First-principles data

Within rev-vdW-DF2, atomic F on the Mo/Si-terminated tetragonal MoSi2(110) surface (3 F adatoms per cell (5.6 nm⁻²), the most weakly bound one in its preferred site while the rest remain adsorbed) is found to have a F height above the topmost atoms of the clean surface of 1.93 Å, a distance between F and the closest Si atom of 1.68 Å, a distance d_F–F to the nearest neighbouring F of the overlayer of 4.54 Å and a Bader charge of the fluorine atom of -0.85 e.